Relaxed structures from a DFT study of these cases:
- a regular Si-Si bond with added S near the interface of SiO2 on Si(001)
- a regular Si-Si bond near the interface of SiO2 on Si(001)

They can include metastable forms and reference structures, such as a clean host or a free molecule. Learned potentials proposed many of the starting structures, and made any amorphous part.

A periodic cell (H6O86SSi166, charge +2), relaxed in r2SCAN:
259
Lattice="12.1738 0 0 0 12.1738 0 -0.3008 0.1299 29.8115" pbc="T T T"
O 3.844 1.351 0.147
Si 9.459 11.312 0.074
Si 2.51 8.995 0.393
Si 2.285 0.913 0.48
O 10.485 10.139 0.485
Si 4.071 5.296 0.576
Si 11.823 7.704 0.636
Si 7.224 10.621 0.598
Si 5.312 1.878 0.654
Si 11.99 3.925 0.68
Si 9.65 3.321 0.813
S 8.017 6.841 0.834
O 9.956 0.397 0.946
Si 2.374 11.002 1.676
Si 3.547 7.312 1.761
Si 6.162 0.078 1.927
Si 1.164 2.428 1.909
Si 10.991 9.469 1.915
Si -0.005 5.872 1.958
Si 7.363 8.748 2.038
Si 4.808 3.669 2.051
Si 8.555 4.944 2.065
Si 9.717 1.438 2.197
Si 4.22 11.566 3.135
Si 5.411 7.955 3.176
Si 0.585 10.436 3.17
Si 2.935 3.106 3.331
Si 6.65 4.351 3.323
Si 1.806 6.653 3.273
Si 7.863 0.721 3.407
Si 11.639 1.803 3.427
Si 10.358 5.57 3.421
Si 9.189 9.176 3.414
Si 1.18 8.566 4.548
Si 3.592 1.209 4.575
Si 6.053 6.187 4.643
Si 4.825 9.796 4.575
Si 7.258 2.537 4.725
Si 10.945 3.675 4.709
Si 2.42 4.916 4.716
Si 8.505 11.032 4.704
Si 0.001 12.134 4.715
Si 9.726 7.359 4.785
Si 1.826 0.614 6.026
Si 5.392 1.867 5.989
Si 4.25 5.538 6.035
Si 11.591 7.985 6.043
Si 3.005 9.152 5.954
Si 6.647 10.376 5.995
Si 9.104 3.098 6.062
Si 0.582 4.32 6.059
Si 7.861 6.75 6.063
Si 10.329 11.595 6.069
Si 6.033 0.042 7.354
Si 9.709 1.262 7.402
Si 1.196 2.463 7.375
Si 4.83 3.688 7.377
Si 8.477 4.915 7.416
Si -0.019 6.144 7.407
Si 3.621 7.362 7.378
Si 7.253 8.575 7.407
Si 10.93 9.775 7.426
Si 2.416 10.965 7.37
Si 7.863 0.649 8.728
Si 11.538 1.882 8.746
Si 3.008 3.093 8.741
Si 4.222 11.594 8.736
Si 6.645 4.286 8.76
Si 10.315 5.535 8.755
Si 1.807 6.738 8.755
Si 5.437 7.953 8.769
Si 9.088 9.159 8.774
Si 0.587 10.401 8.758
Si -0.033 0.066 10.11
Si 3.604 1.258 10.092
Si 7.269 2.468 10.115
Si 10.938 3.708 10.116
Si 2.419 4.91 10.118
Si 6.028 6.106 10.136
Si 9.675 7.317 10.138
Si 1.167 8.558 10.099
Si 4.829 9.785 10.112
Si 8.472 11.012 10.101
Si 2.991 9.152 11.443
Si 1.783 0.676 11.479
Si 5.428 1.857 11.452
Si 9.098 3.113 11.47
Si 0.607 4.293 11.477
Si 4.212 5.506 11.528
Si 7.853 6.691 11.514
Si 11.516 7.937 11.461
Si 6.647 10.412 11.467
Si 10.298 11.64 11.453
Si 6.027 0.063 12.84
Si 9.712 1.307 12.826
Si -0.002 6.114 12.818
Si 7.218 8.561 12.793
Si 10.863 9.778 12.766
Si 2.366 10.974 12.766
Si 1.219 2.496 12.893
Si 4.842 3.647 12.86
Si 8.478 4.875 12.924
Si 3.567 7.36 12.859
Si 9.02 9.214 14.122
Si 0.532 10.335 14.085
Si 4.166 11.562 14.14
Si 7.861 0.764 14.174
Si 11.527 1.917 14.214
Si 10.385 5.523 14.196
Si 5.404 7.99 14.175
Si 3.077 3.021 14.292
Si 6.614 4.234 14.29
Si 1.768 6.707 14.257
Si 9.744 7.418 15.441
Si 8.391 11.076 15.445
Si -0.073 12.162 15.411
Si 6 6.17 15.496
Si 3.609 1.11 15.637
Si 10.947 3.721 15.648
Si 2.526 4.896 15.61
Si 1.077 8.559 15.56
Si 4.792 9.789 15.562
Si 7.186 2.408 15.772
Si 7.963 6.611 16.658
Si 10.305 11.459 16.72
Si 1.788 0.107 16.818
Si 2.848 9.356 16.841
Si 6.457 10.94 16.785
Si 8.923 3.579 16.924
Si 0.701 4.333 16.941
Si 11.275 8.484 16.888
Si 5.56 1.06 17.002
Si 4.326 5.574 17.02
O 8.335 5.094 17.15
O 10.763 9.981 17.255
O 2.345 10.83 17.34
O 0.413 5.794 17.6
H 4.819 4.343 17.709
H 10.066 0.182 17.882
O 7.85 7.651 17.908
O 1.245 0.77 18.203
O 1.043 3.363 18.211
O 3.063 8.414 18.179
O 6.883 10.174 18.186
O 11.381 7.875 18.399
O 9.273 3.155 18.468
Si 4.138 7.283 18.671
Si 7.013 8.684 18.816
Si 11.759 6.383 18.855
O 5.525 8.078 18.965
Si 1.575 2.093 19.056
O 10.421 5.517 19.063
Si 4.612 1.353 19.196
O 3.188 2.169 19.235
Si 9.702 4.196 19.647
O 4.367 12.015 19.799
O 3.734 6.649 20.124
O 5.596 2.174 20.19
O 0.526 6.415 20.154
O 7.799 8.813 20.217
O 0.785 1.981 20.467
O 8.433 4.685 20.496
H 2.17 10.97 20.547
O 10.781 3.452 20.556
O 6.073 5.708 20.841
O 7.97 1.445 21.004
Si 3.485 11.397 21.033
O 10.575 0.881 21.108
O 8.726 11.129 21.139
Si 11.533 2.196 21.2
Si 4.692 6.346 21.406
H 2.114 8.534 21.364
Si 6.545 2.026 21.489
Si 8.108 9.69 21.534
Si 9.092 0.449 21.605
Si 7.272 4.92 21.569
Si 0.592 6.908 21.682
O 4.196 10.118 21.734
O 11.36 7.638 22.018
O 1.851 7.868 22.003
O 6.754 3.492 22.14
O 3.315 0.386 22.151
O 5.067 7.701 22.197
O 4.029 5.25 22.398
O 6.723 9.828 22.354
O 9.182 8.978 22.491
O 5.845 1.062 22.604
O 0.749 5.59 22.609
Si 5.238 9.248 22.603
O 11.752 2.598 22.759
O 7.739 5.809 22.852
O 8.98 0.601 23.219
Si 4.32 1.134 23.167
O 3.891 2.684 23.194
Si 10.399 8.202 23.171
O 9.904 4.493 23.276
Si 3.869 4.223 23.63
Si 10.983 3.459 23.892
Si 8.95 5.635 23.904
O 9.787 6.999 24.076
Si 1.051 5.272 24.154
O 11.245 9.143 24.194
O 4.984 9.365 24.218
O 2.443 4.499 24.337
O 11.228 0.131 24.405
O 4.21 0.402 24.62
Si 9.813 0.895 24.554
O 10.123 2.457 24.826
O -0.11 4.305 24.751
O 4.99 4.449 24.797
O 1.642 11.922 24.888
O 1.109 6.674 24.951
O 4.728 6.984 25.221
O 8.426 5.222 25.382
Si 5.393 8.435 25.472
Si 0.165 12.065 25.536
O 7.019 8.408 25.687
Si 3.036 12.226 25.67
O 8.992 0.355 25.823
Si 11.131 9.325 25.798
Si 4.876 5.557 25.965
O 9.543 9.34 26.123
O 11.888 10.682 26.28
Si 1.058 7.338 26.413
O 0.232 1.199 26.523
O 2.209 8.473 26.528
O 11.802 8.077 26.596
Si 8.036 9.217 26.649
O 3.276 10.96 26.645
O 2.841 1.333 26.653
Si 7.716 5.08 26.804
O 6.239 5.728 26.833
O 4.78 8.929 26.903
O 7.438 10.698 26.892
O 3.646 5.195 26.954
O 7.466 3.536 27.174
Si 3.278 9.462 27.215
Si 8.285 12.055 27.161
Si 1.476 1.84 27.364
O 1.58 3.466 27.426
O 1.261 6.139 27.501
O 7.304 1.004 27.775
Si 2.276 4.894 27.76
O 8.648 5.831 27.953
O 8.156 8.431 28.098
O 9.385 11.724 28.309
Si 7.312 2.494 28.386
O 1.264 1.187 28.841
Si 8.925 7.191 28.767
O 3.033 9.427 28.823
H -0.132 4.302 29.076
O 5.926 2.596 29.234
O 10.433 7.451 29.231
H 6.108 10.455 29.205
O 8.594 2.806 29.321
O 2.623 4.894 29.363
O 5.075 5.909 29.45
Si 5.393 7.485 29.668
O 0.735 8.481 29.803

A periodic cell (H6O86SSi166, charge +1, net moment 1 μB), relaxed in r2SCAN:
259
Lattice="12.1738 0 0 0 12.1738 0 -0.3008 0.1299 29.8115" pbc="T T T"
Si 6.564 7.352 0.026
S 8.156 5.849 0.137
Si 9.385 11.243 0.13
O 3.831 1.426 0.15
Si 2.518 9.007 0.435
O 10.3 9.927 0.362
Si 2.288 0.949 0.509
Si 5.292 2.007 0.638
Si 11.864 7.652 0.6
Si 7.082 10.752 0.633
Si 11.972 3.886 0.734
Si 4.071 5.592 0.674
Si 9.687 3.102 0.911
O 10.058 0.081 1.195
Si 2.334 11.031 1.677
Si 10.88 9.379 1.827
Si 6.099 0.223 1.942
Si 7.043 8.756 1.896
Si 1.171 2.436 1.959
Si 4.795 3.815 1.999
Si 12.146 5.857 1.989
Si 3.384 7.399 1.952
Si 8.613 4.789 2.09
Si 9.76 1.28 2.279
Si 0.476 10.427 3.109
Si 4.173 11.618 3.15
Si 9.005 9.062 3.247
Si 2.95 3.174 3.324
Si 6.633 4.38 3.316
Si 5.261 8.047 3.265
Si 7.824 0.723 3.439
Si 10.324 5.596 3.424
Si 1.691 6.682 3.373
Si 11.644 1.807 3.489
Si 3.55 1.256 4.577
Si 6.002 6.229 4.63
Si 1.063 8.61 4.578
Si 4.721 9.855 4.642
Si 8.424 10.949 4.63
Si 7.224 2.56 4.735
Si 10.905 3.692 4.72
Si 2.372 4.931 4.75
Si -0.039 12.101 4.722
Si 9.631 7.379 4.754
Si 1.783 0.62 6.025
Si 5.356 1.883 5.997
Si 4.216 5.555 6.038
Si 11.481 8.016 6.045
Si 2.901 9.193 5.981
Si 6.588 10.383 6.003
Si 10.246 11.561 6.023
Si 9.063 3.111 6.072
Si 0.535 4.325 6.08
Si 7.798 6.757 6.063
Si 5.998 0.054 7.358
Si 9.654 1.242 7.375
Si 1.136 2.459 7.382
Si 4.784 3.701 7.382
Si 8.428 4.928 7.42
Si 12.09 6.166 7.396
Si 3.563 7.382 7.371
Si 7.196 8.582 7.412
Si 10.852 9.791 7.441
Si 2.354 10.991 7.402
Si 7.821 0.654 8.733
Si 11.477 1.865 8.739
Si 2.959 3.092 8.738
Si 1.75 6.748 8.745
Si 4.184 11.599 8.741
Si 6.6 4.291 8.765
Si 10.266 5.542 8.757
Si 5.38 7.958 8.769
Si 9.024 9.165 8.787
Si 0.52 10.416 8.767
Si -0.088 0.07 10.125
Si 3.564 1.262 10.093
Si 7.23 2.472 10.117
Si 10.887 3.703 10.107
Si 2.366 4.914 10.107
Si 5.979 6.111 10.135
Si 9.628 7.321 10.144
Si 1.119 8.567 10.096
Si 4.785 9.788 10.117
Si 8.421 11.015 10.111
Si 2.947 9.154 11.444
Si 1.744 0.672 11.479
Si 5.39 1.855 11.452
Si 9.055 3.113 11.473
Si 0.562 4.285 11.47
Si 4.162 5.506 11.521
Si 7.806 6.69 11.516
Si 11.475 7.938 11.46
Si 6.601 10.407 11.475
Si 10.249 11.634 11.464
Si 5.986 0.057 12.839
Si 9.671 1.304 12.827
Si -0.039 6.112 12.809
Si 7.18 8.557 12.8
Si 10.824 9.772 12.776
Si 2.325 10.973 12.773
Si 1.186 2.491 12.89
Si 4.803 3.647 12.852
Si 8.436 4.874 12.926
Si 3.528 7.359 12.857
Si 8.984 9.2 14.131
Si 0.495 10.327 14.095
Si 4.131 11.555 14.143
Si 7.822 0.749 14.169
Si 11.496 1.901 14.206
Si 10.351 5.522 14.186
Si 5.368 7.978 14.181
Si 3.05 3.013 14.29
Si 6.569 4.229 14.291
Si 1.732 6.702 14.253
Si 8.364 11.068 15.447
Si -0.106 12.154 15.422
Si 5.966 6.162 15.513
Si 9.709 7.403 15.451
Si 3.586 1.104 15.641
Si 10.929 3.714 15.619
Si 2.506 4.893 15.602
Si 1.044 8.547 15.568
Si 4.762 9.781 15.563
Si 7.144 2.39 15.756
Si 7.938 6.578 16.673
Si 10.276 11.441 16.733
Si 1.768 0.1 16.813
Si 2.821 9.347 16.842
Si 6.434 10.921 16.786
Si 8.904 3.543 16.869
Si 0.684 4.318 16.921
Si 11.244 8.463 16.899
Si 5.535 1.043 17.015
Si 4.293 5.567 17.042
O 8.305 5.051 17.142
O 10.73 9.959 17.268
O 2.317 10.821 17.338
O 0.396 5.784 17.573
H 4.781 4.334 17.73
H 10.034 0.155 17.901
O 7.826 7.601 17.94
O 1.244 0.767 18.203
O 1.047 3.358 18.195
O 3.046 8.412 18.187
O 6.876 10.144 18.177
O 9.299 3.068 18.388
O 11.344 7.838 18.406
Si 4.118 7.289 18.692
Si 11.725 6.336 18.833
Si 7.005 8.665 18.83
Si 1.579 2.092 19.047
O 10.396 5.45 18.998
O 5.51 8.073 18.988
Si 4.608 1.334 19.223
O 3.191 2.168 19.246
Si 9.682 4.12 19.569
O 4.35 12.009 19.838
O 0.465 6.313 20.147
O 5.612 2.144 20.209
O 3.693 6.715 20.182
O 7.8 8.814 20.224
O 8.352 4.591 20.326
O 0.781 1.98 20.45
O 10.736 3.4 20.526
H 2.17 10.978 20.639
O 6.033 5.703 20.76
O 10.591 0.855 21.149
O 7.999 1.462 21.062
H 2.412 7.992 21.121
Si 3.493 11.392 21.097
Si 11.535 2.183 21.192
O 8.716 11.134 21.151
Si 7.264 4.918 21.445
Si 4.704 6.349 21.422
Si 6.561 2.038 21.514
Si 8.131 9.681 21.546
Si 0.577 6.892 21.645
Si 9.105 0.438 21.651
O 1.708 8.036 21.777
O 4.248 10.126 21.773
O 6.751 3.531 22.115
O 11.333 7.532 22.067
O 3.361 0.388 22.216
O 5.086 7.694 22.224
O 4.062 5.25 22.421
O 6.764 9.797 22.391
O 9.233 8.985 22.477
O 0.878 5.607 22.589
O 7.839 5.877 22.617
Si 5.272 9.243 22.644
O 5.88 1.095 22.655
O 11.799 2.62 22.729
O 9.995 4.54 23.148
Si 4.357 1.147 23.231
Si 10.404 8.175 23.202
O 9.007 0.558 23.268
O 3.917 2.696 23.253
Si 3.91 4.24 23.678
Si 11.021 3.499 23.841
Si 8.955 5.62 23.753
O 9.725 6.996 24.105
Si 1.106 5.311 24.152
O 11.294 9.114 24.185
O 5.031 9.361 24.255
O 11.29 0.21 24.425
O 2.491 4.534 24.389
Si 9.85 0.928 24.585
O 4.273 0.42 24.689
O -0.082 4.348 24.71
O 10.125 2.514 24.765
O 5.05 4.476 24.818
O 1.149 6.725 24.928
O 1.712 11.978 24.923
O 8.259 5.001 25.068
O 4.83 7.002 25.292
Si 5.468 8.467 25.531
Si 0.23 12.132 25.553
O 7.094 8.444 25.72
Si 3.093 12.251 25.742
Si 11.207 9.36 25.785
O 9.074 0.394 25.887
Si 4.988 5.566 26.014
O 9.621 9.401 26.088
O -0.219 10.726 26.255
Si 1.135 7.374 26.405
O 0.299 1.272 26.535
O 2.296 8.494 26.535
Si 7.852 5.016 26.613
O 11.884 8.125 26.596
O 2.901 1.364 26.716
Si 8.147 9.208 26.685
O 3.299 10.984 26.723
O 6.388 5.676 26.833
O 4.856 8.991 26.94
O 3.768 5.202 27.008
O 7.55 10.682 26.982
O 7.659 3.529 27.192
Si 8.321 12.094 27.212
Si 3.346 9.473 27.279
Si 1.535 1.891 27.416
O 9.049 5.876 27.351
O 1.689 3.512 27.52
O 1.342 6.157 27.462
O 7.263 1.026 27.721
Si 2.383 4.957 27.811
O 8.376 8.333 28.062
Si 7.338 2.498 28.388
O 9.375 11.867 28.423
Si 9.168 6.993 28.509
O 1.258 1.217 28.869
O 3.092 9.391 28.881
H -0.14 4.278 29.132
O 10.602 7.294 29.138
O 5.926 2.661 29.189
H 6.003 10.654 29.198
O 8.589 2.671 29.397
O 2.726 5.082 29.398
O 4.992 6.483 29.672
O 0.758 8.484 29.797

A periodic cell (H6O86SSi166, charge +1, net moment 1 μB), relaxed in r2SCAN:
259
Lattice="12.1738 0 0 0 12.1738 0 -0.3008 0.1299 29.8115" pbc="T T T"
Si 9.323 11.271 0.132
O 3.831 1.44 0.195
O 5.827 6.044 0.219
Si 11.871 7.743 0.442
Si 2.614 9.014 0.432
O 10.338 10.04 0.395
Si 2.279 0.973 0.512
Si 5.322 1.975 0.646
Si 7.083 10.562 0.614
Si 4.337 5.527 0.728
Si 11.805 3.875 0.789
Si 7.236 6.441 0.993
Si 9.467 3.23 1.063
O 9.891 0.18 1.181
Si 2.346 11.03 1.695
Si 10.902 9.399 1.817
Si 6.104 0.098 1.908
Si 12.002 5.916 1.897
Si 3.481 7.353 1.91
Si 7.173 8.58 1.941
Si 1.07 2.42 1.965
Si 4.767 3.697 2.128
Si 9.636 1.323 2.328
Si 8.253 4.809 2.342
Si 0.488 10.408 3.116
Si 4.174 11.58 3.16
Si 2.864 3.098 3.347
Si 1.663 6.647 3.251
Si 5.311 7.982 3.293
Si 9.052 9.046 3.297
Si 10.207 5.545 3.415
Si 7.754 0.636 3.489
Si 11.57 1.756 3.5
Si 6.487 4.164 3.628
Si 1.073 8.555 4.549
Si 3.514 1.194 4.612
Si 4.726 9.797 4.649
Si 10.86 3.667 4.721
Si 2.301 4.911 4.718
Si 5.933 6.157 4.73
Si 8.42 10.896 4.678
Si 12.107 12.064 4.738
Si 9.622 7.329 4.785
Si 7.138 2.364 4.917
Si 1.746 0.566 6.048
Si 11.487 7.968 6.04
Si 2.89 9.143 5.978
Si 6.572 10.326 6.034
Si 5.262 1.767 6.12
Si 9.037 3.046 6.104
Si 0.492 4.286 6.079
Si 4.122 5.515 6.077
Si 7.775 6.711 6.092
Si 10.232 11.525 6.054
Si 9.646 1.198 7.415
Si 1.113 2.424 7.39
Si 4.725 3.656 7.417
Si 8.4 4.876 7.439
Si 12.066 6.125 7.41
Si 3.511 7.345 7.407
Si 7.17 8.528 7.444
Si 10.845 9.739 7.447
Si 2.33 10.933 7.414
Si 5.952 12.13 7.437
Si 7.797 0.61 8.755
Si 11.465 1.831 8.764
Si 2.917 3.048 8.772
Si 6.565 4.25 8.775
Si 10.242 5.501 8.769
Si 1.71 6.71 8.777
Si 5.347 7.908 8.79
Si 9.009 9.124 8.796
Si 0.497 10.371 8.783
Si 4.136 11.524 8.792
Si 3.537 1.214 10.116
Si 7.205 2.435 10.127
Si 10.869 3.671 10.122
Si 2.334 4.876 10.132
Si 1.088 8.529 10.121
Si 8.409 10.974 10.125
Si -0.099 12.205 10.139
Si 5.953 6.067 10.152
Si 9.605 7.284 10.154
Si 4.752 9.725 10.155
Si 1.72 0.636 11.502
Si 5.368 1.82 11.46
Si 9.034 3.083 11.478
Si 0.537 4.253 11.493
Si 4.139 5.467 11.536
Si 7.784 6.657 11.525
Si 11.445 7.907 11.479
Si 2.912 9.108 11.476
Si 6.582 10.369 11.483
Si 10.232 11.604 11.475
Si 9.658 1.279 12.83
Si -0.058 6.085 12.821
Si 7.161 8.524 12.807
Si 10.806 9.747 12.786
Si 2.306 10.94 12.791
Si 5.973 12.199 12.841
Si 1.167 2.46 12.907
Si 4.785 3.613 12.86
Si 8.418 4.844 12.93
Si 3.507 7.317 12.873
Si 8.964 9.175 14.141
Si 0.469 10.307 14.115
Si 4.117 11.53 14.147
Si 7.808 0.727 14.164
Si 11.476 1.88 14.219
Si 10.334 5.495 14.196
Si 5.349 7.952 14.192
Si 3.035 2.987 14.298
Si 6.555 4.204 14.293
Si 1.713 6.672 14.27
Si 8.35 11.05 15.443
Si -0.123 12.14 15.443
Si 5.955 6.136 15.514
Si 9.697 7.379 15.451
Si 3.581 1.082 15.64
Si 10.919 3.697 15.629
Si 2.504 4.871 15.606
Si 1.025 8.523 15.57
Si 4.748 9.762 15.564
Si 7.134 2.369 15.748
Si 7.927 6.557 16.682
Si 10.253 11.424 16.746
Si 1.765 0.093 16.819
Si 2.802 9.335 16.842
Si 6.42 10.915 16.781
Si 8.89 3.52 16.868
Si 0.68 4.314 16.923
Si 11.226 8.444 16.911
Si 5.53 1.036 17.011
O 8.282 5.026 17.138
Si 4.287 5.554 17.05
O 10.707 9.939 17.27
O 2.296 10.805 17.335
O 0.406 5.788 17.562
H 4.772 4.324 17.744
H 10.001 0.129 17.918
O 7.821 7.589 17.939
O 1.278 0.774 18.211
O 1.048 3.359 18.195
O 3.034 8.403 18.18
O 6.88 10.144 18.165
O 9.279 3.038 18.382
O 11.329 7.821 18.413
Si 4.118 7.293 18.684
Si 11.722 6.316 18.827
Si 7.008 8.667 18.823
O 10.398 5.415 18.944
Si 1.609 2.106 19.048
O 5.508 8.085 18.965
Si 4.626 1.352 19.218
O 3.221 2.209 19.232
Si 9.685 4.099 19.55
O 4.33 12.033 19.819
O 0.444 6.286 20.148
O 5.66 2.132 20.193
O 3.694 6.73 20.171
O 7.818 8.836 20.203
O 8.363 4.594 20.3
O 0.823 1.989 20.452
O 10.758 3.388 20.487
O 6.048 5.73 20.724
H 2.129 11.081 20.654
O 8.062 1.513 21.08
H 2.408 8.036 21.075
O 8.73 11.175 21.13
Si 3.48 11.424 21.088
O 10.643 0.869 21.178
Si 11.576 2.204 21.19
Si 7.277 4.944 21.417
Si 4.721 6.371 21.4
Si 6.605 2.06 21.508
Si 8.129 9.725 21.52
Si 0.567 6.946 21.617
Si 9.147 0.462 21.666
O 1.659 8.132 21.671
O 4.21 10.106 21.68
O 11.311 7.57 22.018
O 6.756 3.563 22.09
O 3.428 0.386 22.244
O 5.106 7.719 22.194
O 6.737 9.86 22.32
O 4.071 5.267 22.377
O 9.213 9.03 22.468
O 5.943 1.107 22.648
O 0.927 5.711 22.599
O 7.863 5.915 22.568
Si 5.255 9.282 22.585
O 11.865 2.704 22.7
O 10.052 4.621 23.074
Si 4.427 1.166 23.24
O 3.99 2.716 23.224
Si 10.4 8.22 23.169
O 9.058 0.559 23.285
Si 3.948 4.261 23.64
Si 8.98 5.655 23.708
Si 11.066 3.587 23.796
Si 1.167 5.361 24.149
O 9.727 7.042 24.072
O 11.319 9.169 24.115
O 4.998 9.456 24.183
O 2.516 4.512 24.337
O 11.388 0.331 24.385
Si 9.93 1.006 24.565
O 4.354 0.481 24.715
O 10.154 2.602 24.694
O -0.055 4.432 24.689
O 5.1 4.554 24.746
O 1.797 12.064 24.928
O 8.278 4.967 24.986
O 1.287 6.742 24.966
O 4.874 7.103 25.187
Si 5.493 8.572 25.451
Si 0.304 12.227 25.531
O 7.122 8.611 25.581
Si 11.254 9.443 25.715
Si 3.166 0.157 25.768
O 9.227 0.515 25.916
Si 5.051 5.673 25.917
O 9.663 9.518 26.015
O -0.166 10.806 26.189
Si 1.211 7.441 26.417
O 0.376 1.369 26.517
Si 7.936 5.197 26.543
O -0.221 8.2 26.495
O 2.349 8.583 26.545
Si 8.151 9.394 26.562
O 2.973 1.455 26.729
O 6.447 5.815 26.719
O 7.543 10.876 26.802
O 3.353 11.073 26.763
O 3.819 5.311 26.894
O 4.91 9.068 26.881
O 9.132 6.25 26.978
Si 8.338 12.244 27.166
O 7.779 3.785 27.325
Si 3.415 9.547 27.28
Si 1.602 1.984 27.421
O 1.436 6.257 27.523
O 7.315 1.235 27.608
O 1.78 3.606 27.566
Si 2.509 5.053 27.804
O 8.335 8.579 27.969
Si 9.278 7.286 28.237
Si 7.351 2.65 28.399
O 9.291 11.911 28.431
O 10.739 7.679 28.834
O 1.294 1.278 28.856
O 3.182 9.443 28.886
O 5.901 2.703 29.183
H 11.837 4.158 29.158
H 6.001 10.478 29.18
O 3.039 5.158 29.34
O 8.512 2.697 29.514
S 8.592 5.978 29.676
O 0.854 8.512 29.804
